Simulation summary

| formula | symmetry | system | functional | remark | result |
|---|---|---|---|---|---|
| amorphous Ga-Zn-O with Ga:Zn = 2:1 | - | O atom (bonded to 2 Ga and 1 Zn; 2.79 Å from the defect) at interstitial H (charge -1; as a hydroxyl; nearest metals Ga at 2.5 Å, Zn at 2.5 Å, Zn at 2.5 Å, Ga at 3.0 Å and Ga at 3.0 Å) | DFT-r2SCAN | not checked against measurements; a learned potential made the glass; metals trap two of the electrons; includes a lasting rearrangement of the glass; without the cell's charged background, about 0.2 eV higher per unit of positive charge; with the core hole its sign may differ | initial-state O 1s binding-energy shift (relative to its element's mean in the defect-free film) 0.20 eV; initial-state O 1s binding-energy shift (relative to the same atom without the defect) 0.17 eV |
| the reaction SiH3CH3* → CH3* + SiH3* on Si-terminated TaSi2(10-12) precovered with 7.9 CH3O per nm² | - | 1.53 nm² cell | optB88-vdW//rev-vdW-DF2 | the same calculation in rev-vdW-DF2 missed its lab check on clean surfaces' barriers; the layer has a lower arrangement that the search missed; the barrier may be too high, as the path starts above the reactants' lowest state; the surface itself rearranges; counts from the reactant's rearranged layer; the top may be too high, as its layer is in a higher form than the reactant's; the search may have missed a lower arrangement of the layer; may include a further rebuilding of the surface; the clean surface's value is doubtful; it binds differently on the clean surface | energy of the transition state less that on the clean surface, both relative to the gas 2.88 eV |
| perovskite SrTiO₃ with 4 Sr replaced by Ba in a supercell of 8 formula units | - | one quasi-random cell, (110) film clamped to the lattice of SrRuO3, space group Cc, pseudocubic axes a ≤ b, single domain at 0 K and fixed strain | DFT-PBEsol | the same calculation in r2SCAN+rVV10 missed its lab check; functionals disagree over twofold along one direction; functionals give different space groups; for one orientation of the dopants; the cell is polar, so this may be a frozen ferroelectric's response; omits the quantum motion that keeps real SrTiO3 non-polar | mean static permittivity 234; static permittivity normal to the film 70.0; static permittivity along a 83.4; static permittivity along b 83.4; static permittivity along c 540 |
| amorphous In-Zn-O with In:Zn = 1:3 | - | In atom (bonded to 5 O at 2.10 to 2.19 Å), defect-free, quenched sample 6 | r2SCAN with semicore states | such values missed their lab check, which had only other elements; a learned potential made the glass | quadrupole coupling C_Q of ¹¹⁵In 175 MHz |
| the gas-phase ligand exchange WOCl4 + In(CH3)3 → WO(CH3)Cl3 + In(CH3)2Cl | - | - | r2SCAN-D4//ωB97X-D3(BJ) | not checked against measurements | transition-state enthalpy at 298 K (relative to the separated reactants, singlet path, step 2 of 2) -28.6 kJ/mol |
| Ru(0001) slab with an ordered (2×2) overlayer of O adatoms in threefold hcp positions (¼ monolayer) | - | C atom (bonded to 3 H and C, and to Ru of the surface) of intact adsorbed Mo(NtBu)2(NMe2)2, coverage 0.57 per nm² | r2SCAN ΔSCF on r2SCAN+rVV10 geometries | its lab check passed, but had no case like this | core-level C 1s binding energy (from the Fermi level, calibrated to one measured line) 284.26 eV |
| zircon (ZrSiO₄) | - | germanium incorporated on the zirconium sublattice (Ge_Zr) | DD-RSH-CAM | the carriers may be the host's own; a charge may not be stable | transition level above valence band (+2/0) 1.81 eV; transition level below conduction band (+2/0) 6.19 eV |
| hydroxylated monoclinic ZrO₂ (1̄11) facet with 4.5 μ-OH groups per nm² | - | C atom (bonded to H, 2 C and Ru; one of 5 alike) of intact adsorbed RuCpEt(CO)2, coverage 0.75 per nm² | r2SCAN+rVV10 | - | bond length C-H 1.08 Å; shortest bond length C-C 1.42 Å; longest bond length C-C 1.43 Å; bond length C-Ru 2.27 Å; height above the adsorbate-free surface's top heavy atom 4.0 Å |
| Co atom dissolved interstitially in amorphous Al₃O₃N | - | charge +1, mean over cells | HSE06 on r2SCAN geometries | not checked against measurements; a learned potential made the glass; a lower path may be missing | barrier to migrate 10 Å from its lowest site 2.24 eV |
| low-cristobalite SiO₂ (101) facet terminated by single silanols at 4.9/nm² | - | surface O atom (bonded to H and Si, and to Hf of the adsorbate; 0.1 Å above the adsorbate-free surface's top heavy atom) beside the adsorbed product of the step O-Hf(NEtMe)3* + HCOOH → O-Hf(NEtMe)2(O2CH)* + HNEtMe (earlier: Hf(NEtMe)4 binds at O-H and loses NEtMe as HNEtMe), coverage 0.61 per nm² | r2SCAN ΔSCF on r2SCAN+rVV10 geometries | its lab check passed, but had no case like this; the product may have lower forms | core-level O 1s binding energy (from the vacuum level of the adsorbate-free surface, calibrated to one measured line) 539.59 eV; core-level O 1s binding-energy shift (relative to the substrate's own line) 1.61 eV; initial-state part of the O 1s shift (relative to the substrate's own line) 1.33 eV; final-state (screening) part of the O 1s shift (relative to the substrate's own line) 0.28 eV |
| cubic RhAl (rhodium aluminide) | Pm3̄m, #221 | randomly placed Mg atoms on Al sites, 11.8 per 100 lattice sites, or 24% of the Al sites | DFT-PBEsol | - | root-mean-square displacement of the atoms from their lattice sites 0.05 Å; largest principal strain against the perfect crystal at equal volume (in any cell, uncertain by up to 2 points) 0.1 % |
| ordered Hf₀.₅Zr₀.₅O₂ | P1̄, #2 | iron incorporated on the hafnium sublattice (Fe_Hf), an ordered alloy, with the pure elements as reservoirs | DFT-HSE06 | a hybrid suits this metal reservoir poorly; not checked against measurements | most stable charge with Fermi level in mid gap -1 e; formation energy with Fermi level at valence band top (charge +2) 6.82 eV; formation energy with Fermi level at valence band top (charge -1) 9.35 eV; formation energy with Fermi level at valence band top (charge -2) 12.79 eV |
| beta-silicon nitride | - | scandium incorporated on the silicon sublattice (Sc_Si), charge 0, spin 1/2, about Cs symmetry, nucleus: Si with 4 N at 1.71 to 1.74 Å, 1.74 Å from the atom with the most spin, the lower in isotropic coupling's size of 2 such | DD-PBE0 on HSE06 geometries | - | net spin on the atom (in its Voronoi cell) 0.004 electrons |
| Si (silicon) | - | antimony–antimony defect pair (Sb_Si–Sb_Si), net spin 0 μB at charge +2 and 1 μB at charge +1 | HISS | the pair isn't bound at some charges; depends on the cell's size; this method missed its lab check | transition level above valence band (+2/+1) 1.17 eV; transition level below conduction band (+2/+1) 0.25 eV |
| alpha-Al2O3 | R-3c | Re on Al's site, net spin 2 μB at charge 0 and 1 μB at charge -1 | DFT-HSE06 | such values missed their lab check | emission width at 0 K (electron capture at charge 0) 0.66 eV; emission width at 0 K (hole capture at charge -1) 0.71 eV |
| the aqueous cleavage of the Si-F bond of Si(OH)3-F by water | - | 1 further explicit water, in pure water, associative path | ωB97M-V/C-PCM//B3LYP-D4 | this method missed its lab check; the change with temperature is unreliable | log10 of the Eyring rate per bond in s⁻¹ (80 °C, in pure water) -3.7; log10 of the Eyring rate per bond in s⁻¹ (160 °C, in pure water) -2.1 |